Crystal; Space group; System; Functional; Density of states within about 0.4 eV of the Fermi energy [states/eV per atom]
Al1 Ti3 Zn1; C2/c; Si at the Al position (Si_Al), substitution level 1/6; r2SCAN; 0.907
C6 Cr23; Fm-3m; Zr at the Cr position (Zr_Cr) (12-fold site), substitution level 1/23; HSEsol; 0.482
Ca2 Ga1 Ge1 Ir2; P4mm; -; HSE06; 0.348
Hf2 S1; P6_3/mmc; Cu at the Hf position (Cu_Hf), substitution level 1/16; PBEsol; 0.466
Ni1 P4 Pd7 Y2; C2/m; dopants far apart; BLYP; 0.426
Ca3Pd4Bi2; C2/m; neutral Pd vacancy (10-fold site), 36-atom cell; PBEsol; 0.384
C1 N5 Zr6; C2/m; As at the N position (As_N) (site 2 of 3), dopant: As, 6.67%; PBEsol; 0.310
Hf4RhPd3; Pm; -; r2SCAN+rVV10; 0.711